DFT-PBEsol predicts that Mn2Nb2O7 (C2/m) (remark: not the ground state) has a bulk modulus of 105 GPa.